[HSE06] Ca₂V₂O₇ [#2]: static dielectric constant = 14.2
[HSE06] La2CrO6 [C2/c]: static dielectric constant = 17.6
[r2SCAN+U] Zn2WO4 [C2/c]: static dielectric constant = 19.6